Calculated properties

DFT (r2SCAN) run on Al2PSb (P3m1), +3% biaxial strain in the (0001) plane, other dimensions held finished: softest optical mode frequency at q = 0 (negative if unstable) = 79.73 cm⁻¹
DFT (PBEsol) run on Ta₂AuAl (P4/mmm) finished: softest optical mode frequency at q = 0 (negative if unstable) = 91.37 cm⁻¹, phonon-limited electrical resistivity ρ_c at 300 K = 60.92 μΩ cm, electron-phonon coupling constant λ = 0.351, electron mean free path at 300 K = 7.481 nm
BEEF-vdW run on CsScTe₂ (P6₃/mmc) finished: volume = 37 A^3/atom
r²SCAN-L run on V2Ru (P-3m1) finished: volume = 13 A^3/atom